DFT results

When the gas-phase dissociative ionization e⁻ + PMe2(NCO) → PMe2 + NCO⁺ + 2 e⁻ is calculated with CCSD(T)//ωB97X-D3(BJ) (remark: not checked against measurements), the thermochemical onset at 0 K is 15.56 eV. When an In atom (bonded to 6 O; 2.77 Å from the defect) at interstitial H (charge -1; as a hydroxyl; nearest metals In at 2.7 Å, In at 2.8 Å, In at 2.8 Å, Ga at 2.9 Å and Zn at 3.3 Å) in amorphous InGaZnO_x (In/Ga/Zn molar ratio 3/1/2) is calculated with HSE06 on r2SCAN geometries (remark: such values missed their lab check, which had only other elements; a learned potential made the glass; it may ionize in a larger cell; metals trap two of the electrons, and in HSE06 such forms are almost never as stable as charge +1), the ¹¹⁵In C_Q is 167 MHz. We ran LAK on r2SCAN+rVV10 geometries on 2H-WSe2 (P63/mmc) with As on 6.25% of the Se sites (2.0×10²¹ cm⁻³) (bulk layered crystal, periodic array of neutral dopants, at the undoped r2SCAN+rVV10 lattice, no spin-orbit coupling) (remark: not checked against measurements) and found that its total spin moment per impurity is 0.27 μB, its μ(As) is 0.01 μB and its magnetic moment on the neighbours of As is 0.14 μB. We ran DFT-PBEsol on a vacancy of Ru in hcp Ru in P63/mmc (in the lowest form on its migration path) (remark: this method missed its lab check) and found that its lowest eigenvalue of the elastic dipole tensor (positive for lattice expansion) is -9.0 eV, its median of the three elastic dipole tensor eigenvalues (positive when the crystal tends to expand) is -8.9 eV and its largest principal value of the elastic dipole tensor (positive for lattice expansion) is -8.9 eV. When Ta_Ga in beta-Ga2O3 in C2/m, No. 12 (charge +2, on the Ga site with 6 O at 1.94 to 2.07 Å, atom: O with 2 Ga at 1.90 to 2.07 Å and 1 Ta at 1.92 Å, 1.9 Å from the defect) is calculated with r2SCAN ΔSCF (remark: such values missed their lab check), the O 1s core-level shift relative to the same site in the perfect crystal is 1.51 eV, the O 1s BE shift referenced to the mean over O sites in the pristine host is 1.29 eV, the initial-state O 1s binding-energy shift with respect to the corresponding site in the pristine crystal is 1.71 eV and the ΔEB(O 1s) due to final-state effects (vs. the same site in the pristine host) is -0.20 eV. We ran CCSD(T)//ωB97X-D3(BJ) on the gas-phase ion-pair formation e⁻ + InH2(OMe) → InH2⁺ + OCH3⁻ + e⁻ (remark: not checked against measurements) and found that its thermochemical onset at 0 K is 8.56 eV. When single Ni atom on free-standing ML 1T-PtS2 with a top-bottom S vacancy pair at the shortest possible separation (at the transition state for passing through) is calculated with r2SCAN+rVV10, the energy penalty for distorting the sheet is 0.63 eV. We ran HSE06 ΔSCF on an O atom (bonded to 3 Al at 1.85 to 1.99 Å; 3.4 Å from the defect's centre; 1.6 Å into the amorphous Al2O3 from the interface) at interstitial H (charge +1; 2.2 Å into the amorphous Al2O3 from the interface) in a stack of amorphous ZrO2 film on amorphous Al2O3 (remark: atoms' shifts narrowly missed their lab check; one small model of the interface; includes a wider rearrangement of the stack; includes this model's interface dipole) and found that its O 1s core-level shift with respect to the mean binding energy in the interior of a-ZrO2 without the defect is 1.23 eV.